Simulation summary

Rh–I pair (neutral atoms, isolated), lowest electronic state found, classical scattering by the repulsive part of the potential, by centre-of-mass energy
functional: scalar-relativistic CCSD(T)
remark: not checked against measurements
transport cross section at 100 eV: 5.37 Å²

He–Ir pair (neutral atoms, isolated), lowest electronic state found, classical scattering by the repulsive part of the potential, by centre-of-mass energy
functional: scalar-relativistic Hartree-Fock
remark: not checked against measurements
transport cross section at 100 eV: 1.69 Å²
transport cross section at 300 eV: 0.910 Å²
transport cross section at 1000 eV: 0.398 Å²
transport cross section at 3000 eV: 0.160 Å²

an isolated pair of neutral K and Ni atoms, lowest electronic state found, classical scattering by the repulsive part of the potential, by centre-of-mass energy
functional: scalar-relativistic ωB97M-V
remark: not checked against measurements
transport cross section at 100 eV: 3.04 Å²
transport cross section at 300 eV: 1.83 Å²
transport cross section at 1000 eV: 0.987 Å²
transport cross section at 3000 eV: 0.480 Å²

Co–I pair (neutral atoms, isolated), lowest electronic state found, classical scattering by the repulsive part of the potential, by centre-of-mass energy
functional: scalar-relativistic r²SCAN
remark: not checked against measurements
transport cross section at 100 eV: 4.37 Å²
transport cross section at 300 eV: 2.79 Å²
transport cross section at 1000 eV: 1.52 Å²
transport cross section at 3000 eV: 0.805 Å²

H–Re pair (neutral atoms, isolated), lowest electronic state found, classical scattering by the repulsive part of the potential, by centre-of-mass energy
functional: scalar-relativistic Hartree-Fock
remark: not checked against measurements
transport cross section at 100 eV: 1.20 Å²
transport cross section at 300 eV: 0.589 Å²
transport cross section at 1000 eV: 0.227 Å²
transport cross section at 3000 eV: 0.0841 Å²

Ca–I pair (neutral atoms, isolated), lowest electronic state found, classical scattering by the repulsive part of the potential, by centre-of-mass energy
functional: scalar-relativistic Hartree-Fock
remark: not checked against measurements
transport cross section at 100 eV: 5.29 Å²
transport cross section at 300 eV: 3.04 Å²
transport cross section at 1000 eV: 1.48 Å²
transport cross section at 3000 eV: 0.732 Å²

an isolated pair of neutral Sn and Os atoms, lowest electronic state found, classical scattering by the repulsive part of the potential, by centre-of-mass energy
functional: scalar-relativistic MP2
remark: not checked against measurements
transport cross section at 100 eV: 5.57 Å²

He–Rb pair (neutral atoms, isolated), lowest electronic state found, classical scattering by the repulsive part of the potential, by centre-of-mass energy
functional: scalar-relativistic ωB97M-V
remark: not checked against measurements
transport cross section at 100 eV: 1.69 Å²
transport cross section at 300 eV: 0.793 Å²
transport cross section at 1000 eV: 0.288 Å²
transport cross section at 3000 eV: 0.0998 Å²

an isolated pair of neutral Cr and Rh atoms, lowest electronic state found, classical scattering by the repulsive part of the potential, by centre-of-mass energy
functional: scalar-relativistic ωB97M-V
remark: not checked against measurements
transport cross section at 100 eV: 3.66 Å²
transport cross section at 300 eV: 2.38 Å²
transport cross section at 1000 eV: 1.36 Å²
transport cross section at 3000 eV: 0.716 Å²

Ne–Bi pair (neutral atoms, isolated), lowest electronic state found, classical scattering by the repulsive part of the potential, by centre-of-mass energy
functional: scalar-relativistic Hartree-Fock
remark: not checked against measurements
transport cross section at 100 eV: 3.84 Å²
transport cross section at 300 eV: 2.33 Å²
transport cross section at 1000 eV: 1.18 Å²
transport cross section at 3000 eV: 0.579 Å²

an isolated pair of neutral W and Bi atoms, lowest electronic state found, classical scattering by the repulsive part of the potential, by centre-of-mass energy
functional: scalar-relativistic CCSD(T)
remark: not checked against measurements; less sure, as one determinant describes the pair poorly
transport cross section at 100 eV: 6.12 Å²
transport cross section at 300 eV: 3.99 Å²

Sb–Te pair (neutral atoms, isolated), lowest electronic state found, classical scattering by the repulsive part of the potential, by centre-of-mass energy
functional: scalar-relativistic LDA
remark: not checked against measurements
transport cross section at 100 eV: 5.72 Å²
transport cross section at 300 eV: 3.70 Å²
transport cross section at 1000 eV: 2.11 Å²
transport cross section at 3000 eV: 1.13 Å²